Calculated properties

## cubic copper in Fm-3m, cleavage through a sheet of Mg on Cu sites in the (111) plane, Γ_Mg = 4.52 nm⁻² (1 per 4 primitive 2D cells), cell charge q = 0, cleaved between atomic planes spaced by 2.06 Å
PBEsol on rescaled r²SCAN geometries results
remark: not checked against measurements
rigid ΔW_sep per Mg atom (doped minus pure crystal): -0.33 eV
σ_max of the rigid traction–separation curve (estimated at the r²SCAN peak position): 21.5 GPa
relative change in peak traction compared with the pure crystal, estimated at the r2SCAN peak opening: -9.4 %

## hexagonal ruthenium in P6_3/mmc, cleavage through a sheet of Mg on Ru sites in the (0001) plane, Γ_Mg = 3.95 nm⁻² (1 per 4 primitive 2D cells), cell charge q = 0, cleaved between atomic planes spaced by 2.13 Å
PBEsol on rescaled r²SCAN geometries results
remark: not checked against measurements
rigid ΔW_sep per Mg atom (doped minus pure crystal): -1.27 eV
σ_max of the rigid traction–separation curve (estimated at the r²SCAN peak position): 36.4 GPa
relative change in peak traction compared with the pure crystal, estimated at the r2SCAN peak opening: -13.6 %